First-principles data

optB88-vdW//rev-vdW-DF2 run on reaction Ir(EtCp)(cod)* → Ir(EtCp)* + cod* on Ir(100), cod: 1,5-cyclooctadiene (remark: this method puts whole depositions too far uphill) finished: reaction energy (each species adsorbed separately) = -3.42 eV
LAK ΔSCF on r2SCAN geometries run on a-In-Zn-O (cation ratio In:Zn = 1:2), Zn atom (neighbours O at 1.95, 1.96, 1.99 and 1.99 Å; nearest metal Zn at 2.91 Å), undefected host, quenched structure no. 7 (remark: not checked against measurements; a learned potential made the glass) finished: core-level Zn 2p binding-energy shift (relative to its element's mean in the defect-free film) = -0.17 eV
rev-vdW-DF2 run on the reaction SiBr2N(CH3)2* → SiBrN(CH3)2* + Br* on Sc/Si-terminated ScSi(010) (axes c < a < b) (remark: this method missed its lab check; a reactant or product has no intact minimum; further bonds break past the saddle) finished: activation barrier from the adsorbed reactant = 0.10 eV
r2SCAN meta-GGA run on HfN [Fm-3m], in shear on (110) along [1-10], other stresses relaxed (remark: not checked against measurements; approximate; only a few wavevectors were tested) finished: true stress at the first instability (by a soft phonon) = 23.5 GPa, engineering shear strain at the first instability = 10.4 %
RPBE//rev-vdW-DF2 run on bond-breaking step that turns adsorbed CH3NHCH2 into adsorbed CH3NHCH plus hydrogen adatom on Co/Si-terminated CoSi2(110) (remark: not checked against measurements) finished: reaction energy (each species adsorbed separately) = 0.34 eV
rev-vdW-DF2 run on subsurface interstitial P under the Ru(10-10) surface, 1.4 P atoms/nm², most stable site 2.15 to 4.3 Å deep (remark: metastable, as a structure with a displaced host atom lies over 1 eV lower) finished: largest displacement of a host atom = 0.71 Å, strain energy of the host lattice = 3.67 eV
HSE06 hybrid DFT run on interstitial-type H defect near the boundary of non-crystalline La2O3 on non-crystalline SiO2, 3.5 Å from interface 2 in a-SiO2, bonded to 1 O for q = +1 and to 1 Si for q = -1 (remark: one site in one model; this method missed its lab check) finished: isotropic H-1 hyperfine coupling of the atom with the most spin (charge state 0) = 1461.2 MHz
r2SCAN meta-GGA run on WN [Pm-3m, cubic], Zr hopping between interstitial positions finished: Bader charge of Zr (at the transition state) = 1.85 e, magnetic moment of Zr (at the transition state) = 0.02 μB, relaxation volume (at the transition state) = 17.1 Å³, shortest Zr-N distance (at the transition state) = 2.15 Å